formula & space group & case & method & remark & formation energy [eV] \\
\hline
tetragonal AgAlSiTe4 & I-4 & neutral lithium interstitial (Li_i), 35-atom cell, from the pure elements & GGA-PBEsol & - & -0.18 \\
BaPb2S3 & P-3m1 & neutral Pb vacancy, 24-atom cell, from the pure elements & r²SCAN & - & 3.06 \\
tetragonal Sr2Au4Zn3Ga & P-4m2 & neutral zinc-on-gold antisite (Zn_Au) (site 1 of 3), 30-atom cell, from the pure elements & GGA-PBEsol & - & 0.62 \\
Sr2FeNbO6 & P21/c & neutral O vacancy (site 3 of 3), 40-atom cell, from the pure elements & r²SCAN & not the ground state & 4.53 \\
Sc3O & P63/mcm & neutral Sc vacancy, 24-atom cell, Sc-rich & LDA & doubtful: it includes the strain energy of another functional's geometry & 2.60 \\
monoclinic MnS2 (manganese disulfide) & Pm & neutral hydrogen interstitial (H_i), 24-atom cell, Mn-rich & OFR2 & doubtful: it includes the strain energy of another functional's geometry & 0.27 \\
monoclinic K2Zn3O4 & C2/c & neutral hydrogen interstitial (H_i), 36-atom cell, from the pure elements & r²SCAN & - & 1.42 \\
monoclinic MgCd2ZnO4 & P2/m & neutral oxygen vacancy (V_O) (next to 3 Cd, 1 Mg and 2 Zn), 32-atom cell, from the pure elements & r²SCAN & - & 3.60 \\
tetragonal TiAu12Ag3 & P4/mmm & neutral titanium-on-silver antisite (Ti_Ag) (site 1 of 2), 32-atom cell, from the pure elements & r²SCAN & - & -0.54 \\
trigonal SnBiSe & P3m1 & neutral boron interstitial (B_i), 24-atom cell, from the pure elements & r²SCAN & doubtful: it includes the strain energy of another functional's geometry & 2.58 \\
monoclinic TaW2MoGe8 & Pm & neutral germanium vacancy (V_Ge) (site 5 of 8), 24-atom cell, from the pure elements & r²SCAN & doubtful: it includes the strain energy of another functional's geometry & 1.43 \\
cubic Fe2NiGa & F-43m & neutral nickel vacancy (V_Ni), 32-atom cell, from the pure elements & r²SCAN & - & 1.71 \\